Computed values

Ge₂O₆SiZr (space group Pmm2) by r2SCANh => computed bandgap 2.68 eV
AlN₂Nb (space group P3̄m1) by MACE-MPA-0 (machine-learned potential) => lowest ω_opt(Γ) (< 0 if imaginary) 149.5 cm⁻¹
MoNbRu₆ (space group P4/mmm), ε_biax = +2% in the (001) plane by GGA-PBE => mean atomic volume 14.7 Å3/atom
BiSbSe₃, 2D sheet, -1% uniaxial strain along the shortest lattice vector by GGA-PBE => CBM depth below vacuum 5.00 eV
Br₃KLi (space group R3̄c) by PET-OMat-S (machine-learned potential) => mean atomic volume 29.2 Å3/atom
Mg3ZnO4 (space group Pm-3m), -0.5% uniaxial strain along [110] by GGA-PBE => low-frequency dielectric constant 13.7
GeMgN₂ (space group P3m1) by PET-MAD-S 1.6 (machine-learned potential) => compression modulus 137 GPa
Ag₂CO₃ (space group P6₃/mmc) by HSE06@PBE => computed minimum direct energy gap 2.428 eV